Calculated properties

crystal & symmetry & theory & mean plasma frequency [eV] \\
\hline
Fe$_9$Co$_7$ & #221 & r²SCAN, from the Fermi surface & 6.38 \\
FeCo$_6$Al$_5$ & #65 & r²SCAN, from the Fermi surface & 3.52 \\